Formula; Symmetry; Case; Method; Remark; Result
Pb2SrS3 (lead strontium sulfide); P-3m1; -; DFT (LDA); -; volume per atom 25 A^3/atom
Hg6SeTe5; Pmm2; -; DFT-r2SCAN; -; "volumetric mass density 7.711 g/cc; average distance from each atom to its closest neighbor 2.791 Å; unit cell dimension a 4.604 Å; unit cell dimension b 13.83 Å; c-axis lattice parameter 6.494 Å; mean Hg-site bond distance (CN = 4) 2.819 Å"
AlB2P3; P3m1; under 2.5 GPa pressure; DFT-HSE06; doubtful; calculated bandgap 0.3 eV
intermetallic WMoPt2; P4/mmm; -; DFT-PBEsol; -; "wavenumber of the lowest-lying optical phonon at the Brillouin zone centre (negative if imaginary) 91.84 cm⁻¹; ρ_ab (phonon-limited, 300 K) 25.53 μΩ cm; phonon-limited electrical resistivity ρ_c at room temperature 20.67 μΩ cm; λ 0.468; mean free path l_e of conduction electrons at room temperature 5.204 nm"
ZnGa2SiAs4; I-42m; biaxially strained by +1% in the (100) plane; DFT-r2SCAN; -; volume per atom 22 A^3/atom
rock-salt AlP; Fm-3m; -; r2SCAN-L; -; "electronic density of states near the Fermi level (within about 0.2 eV) 0.314 states/eV per atom; Fermi-surface average of v_F 6.070 10⁵ m/s; energy difference ΔE with respect to the zincblende phase 377.0 meV per atom"
YSc5WO12 (yttrium scandium tungsten oxide); P1; -; DFT-HSE06; -; calculated bandgap 4.7 eV
intermetallic MgInZr8Au2; I4/mmm; -; DFT-HSE06; -; calculated bandgap 0.0 eV
TiV2MoO6 (titanium vanadium molybdenum oxide); R3; biaxially strained by -2.4% in the (11-20) plane; PET-OMat-S (machine-learned potential); -; "strain energy 13.39 meV per atom; average in-plane stress (tensile positive) -6.936 GPa"
Au3VSSe3; R3m; -; DFT-r2SCAN; without LO-TO splitting; top zone-centre optical mode 370 cm⁻¹
thallium indium disulfide; R3m; -; PET-OMAD-S (machine-learned potential); -; "shear modulus (VRH average) 22.66 GPa; VRH Young's modulus 59.22 GPa; elastic stiffness coefficient c11 82.08 GPa; elastic stiffness coefficient c12 38.39 GPa; elastic stiffness coefficient c13 32.13 GPa; elastic stiffness coefficient c33 90.30 GPa"
intermetallic Ca2Mg3Pd2; C2/m; -; HISS; without LO-TO splitting; top zone-centre optical mode 263 cm⁻¹